First-principles data

When orthorhombic Rb2Tl3AgO2S [Pmm2] is calculated with PBEsol+D3(BJ) (remark: doubtful: it includes the strain energy of another functional's geometry), the enthalpy of mixing ΔH_mix from the P4/mmm end members Rb5AgO2S and Tl5AgO2S is 4.485 meV atom⁻¹.